With DFT-r2SCAN, we obtain for Ca2 Co2 Ge1 N1 in Immm a bulk modulus of 85 GPa.

With DFT-r2SCAN, we obtain for F1 Na5 O16 Si4 Tb4 in I-4 an in-plane electron effective mass m*ab of 0.51 m0 and an electron effective mass me* along the c direction of 0.54 m0.

Calculations on Pt1 Y1 Zn3 in Cmcm with DFT-r2SCAN yield an absorptive part of the interband relative permittivity at 3 eV of 7.8 and an absorptive part of the interband relative permittivity at 5 eV of 5.9.

With r2SCAN+rVV10, we obtain for Cs4La3CeTe8 in R-3m a size of the spin moment per cerium atom with spin-orbit interaction included of 1.03 Bohr magnetons and a net spin magnetisation including spin-orbit coupling of 0.99 μB per formula unit.

With DFT-r2SCAN, we obtain for Ga12 Mg6 Nb1 in R-3 an absorptive part of the interband relative permittivity at 0.5 eV of 202, an absorptive part of the interband relative permittivity at 0.75 eV of 123, an absorptive part of the interband relative permittivity at 1 eV of 85, an absorptive part of the interband relative permittivity at 1.25 eV of 66, an absorptive part of the interband relative permittivity at 1.5 eV of 51 and an absorptive part of the interband relative permittivity at 2 eV of 33.

Calculations on In2 Ru1 Sc2 in I4/mmm with DFT-r2SCAN yield a reflectivity at 450 nm of 59 %, a reflectivity at 550 nm of 65 %, a reflectivity at 633 nm of 67 % and a reflectivity at 650 nm of 67 %.

With DFT-r2SCAN, we obtain for Mg1 Ru2 Sc3 in P4/mmm a color coordinate L* of 74, a color coordinate a* of 1, a CIELAB b* (+ yellow, − blue) of 2 and a metric chroma C*ab of 3.

Calculations on Br2 In1 Rb1 in P4/mmm with r2SCAN+rVV10 yield a volume per atom of 37.4 Å3/atom.